DFT results

* Ag₃SnSb [#11]: DFT-PBEsol avg. distance from Ag to its 10 NNs 2.950 Å
* Ba4BiP [P4/mmm], neutral Ba vacancy, 24-atom cell: DFT-HSE06 electronic DOS in a window of about ±0.4 eV centered on the Fermi energy 0.485 states/eV per atom
* MgCd₂O₃ [#9], (0 1 0) slab, thickness t = 5.2 Å: DFT (LDA) (remark: doubtful: it includes the strain energy of another functional's geometry) specific surface energy 1.2 J/m2
* Ni₅GeAs₂, film, in (001) orientation,, ~11 Å thick, indexed on the ordered crystal's axes, outermost As replaced by Bi: DFT (LDA) work function φ 4.3 eV